Computed values

| Crystal | Space group | Case | Functional | Remark | Result |
|---|---|---|---|---|---|
| indium aluminum antimonide InAl$_3$Sb$_4$ | R3m, No. 160 | (11-20) face, film 11.1 angstroms in thickness | r2SCAN meta-GGA | - | EA 4.16 eV |
| Mg-Sn compound MgSn$_2$ | R32, No. 155 | Mn-on-Mg substitution, 1 out of 8 | HSE06 hybrid DFT | doubtful | D(E) averaged from about 0.4 eV below to about 0.4 eV above E$_F$ 0.382 states/eV per atom |
| Cs2NaLi3As2 | Pm | - | HSE06 hybrid DFT | - | calculated largest E$_g$ near the Fermi energy 1.136 eV; calculated E$_{LUMO}$ − E$_{HOMO}$ 1.136 eV |
| YRu2 | P63/mmc | - | r2SCAN+SOC | - | D(E) averaged from about 0.4 eV below to about 0.4 eV above E$_F$ 1.016 states/eV per atom |
| SnSb2Te4 | R-3m | Ti substituting for Sb, 1 in 8 | rVV10 | - | net magnetic moment of the simulation cell (spin only) 0.997 Bohr magnetons; largest atomic spin magnetic moment 0.860 Bohr magnetons |
| CaSrNI | P-6m2, No. 187 | S-on-I substitution (next to 6 Ca), 1 out of 8 | DFT (PBEsol) | - | net magnetic moment of the simulation cell (spin only) 1 Bohr magnetons; largest atomic spin magnetic moment 0.244 Bohr magnetons |
| Ta2CrFe2Ru | C2/m | - | mBEEF | doubtful | D(E) averaged from about 0.4 eV below to about 0.4 eV above E$_F$ 0.997 states/eV per atom; spin polarisation in the vicinity of the Fermi level -14.69 %; largest atomic spin magnetic moment 1.819 Bohr magnetons |
| Nb2V3Al | R-3m | neutral Nb vacancy, 24-atom cell, from the pure elements | MACE-MPA-0 (machine-learned potential) | - | formation energy 3.97 eV |
| magnesium cadmium oxide MgCd$_4$O$_5$ | I4/mmm, No. 139 | (110) face, film 9.3 angstroms in thickness | HSE06 hybrid DFT | - | calculated electronic band gap 1.29 eV |
| Pu-Ru compound PuRu | Pm-3m, No. 221 | (110) face, film 11.7 angstroms in thickness | DFT (PBEsol) | doubtful | magnetic moment per atom 2.15 μ_B/atom |
| vanadium germanide V$_5$Ge | Cmmm, No. 65 | - | HISS | - | calculated electronic band gap 0.00 eV |
| lanthanum bismuth aluminum oxide LaBiAl$_2$O$_6$ | R3, No. 146 | neutral La on the Al site (site 2 of 2), relative to the pure elements, supercell of 40 atoms | MACE-MPA-0+D3(BJ) (machine-learned potential) | - | formation energy 3.34 eV |
| YMn3Ga4O12 | Im-3 | - | HSE06 hybrid DFT | not the ground state | calculated electronic band gap 4.57 eV |
| Y-Au-In compound YAuIn | P31m, No. 157 | neutral Y-site vacancy, supercell size: 27 atoms | r2SCAN meta-GGA | - | mean radial displacement of the defect's first coordination shell (positive outward) -0.032 Å; maximum displacement of a host atom from its unrelaxed position 0.209 Å |
| francium potassium chloride FrKCl$_2$ | R-3m, No. 166 | neutral Li interstitial, supercell size: 28 atoms | HISS | doubtful | net magnetic moment of the simulation cell (spin only) 1 Bohr magnetons |
| cesium sodium chromium fluoride Cs$_2$NaCrF$_6$ | Fm-3m, No. 225 | (110) face, film 6.1 angstroms in thickness | HSE06 hybrid DFT | - | largest atomic spin magnetic moment 2.546 Bohr magnetons |
| InGaAl2Sb4 | #82 | Sn replacing In, 1 in 5 | HSE06 hybrid DFT | - | calculated largest E$_g$ near the Fermi energy 1.088 eV; calculated E$_{LUMO}$ − E$_{HOMO}$ 0.000 eV |
| hafnium cobalt germanide Hf$_2$CoGe$_2$ | P4/mbm, No. 127 | (100) face, film 9.3 angstroms in thickness | DFT (PBEsol) | - | specific surface energy 1.91 J m-2 |
| potassium sodium copper phosphide K$_3$NaCu$_2$P$_2$ | Pm, No. 6 | Rb-on-K substitution (site 2 of 3), 1 out of 12 | r2SCAN meta-GGA | - | a-axis length 6.058 Å; unit cell dimension b 5.531 Å; lattice constant c 6.147 Å; average bond length at the dopant site (15 nearest neighbors) 3.534 Å; per-atom volume change ΔV/V$_0$ 1.415 % |
| Mg$_3$H$_4$Si$_2$O$_9$ | P31m, No. 157 | - | HSE06+D3 | - | calculated minimum vertical band gap 6.293 eV |
| MgLaAu4Zn2 | R-3m | Mn substituting for Mg, 1 in 4 | r2SCAN meta-GGA | - | energy of substitution 0.60 eV |
| lanthanum cobalt manganese oxide La$_2$CoMnO$_6$ | P2$_1$/c, No. 14 | (010) face, film 10.8 angstroms in thickness | r2SCAN meta-GGA | - | ionisation energy 4.86 eV |
| zirconium tin platinum sulfide ZrSnPtS$_6$ | Cm, No. 8 | two-dimensional (2D) nanosheet, 1-layer slab | optB88-vdW | - | ionisation energy 6.71 eV |
| potassium palladium arsenide K$_4$PdAs$_2$ | R-3m, No. 166 | (0001) face, film 9.2 angstroms in thickness | PBEsol+DMFT | - | calculated electronic band gap 0.00 eV |